Computed values

junction between GaN and AlxGa1−xN (x = 0.5625), strained to Al0.5625Ga0.4375N (10−10) by HSE06+SOC (remark: this method failed a lab check: barrier for holes) => band offset VBM(GaN) − VBM(Al0.5625Ga0.4375N) 0.505 eV
hexagonal Ti3Se4(11-20)/cubic YZn(100) stack, coincidence cell 3 by r2SCAN+rVV10 => W_sep 1.90 J m-2, minimum interfacial distance 2.74 Å, interfacial contact potential 1.28 eV
rhombohedral Sb2Te3(0001)/trigonal SrGeTeO6(11-22) stack by r2SCAN+rVV10 => W_sep 0.303 J m-2, minimum interfacial distance 3.04 Å, interfacial dipole energy -0.507 eV
film of fcc Au(100) on monoclinic Ga2Se3(010) by r2SCAN+rVV10 with HSE06 band edges (remark: this method failed a lab check: a barrier's change between two metals on one substrate) => Schottky barrier to the conduction band 1.12 eV, Schottky barrier to the valence band 0.941 eV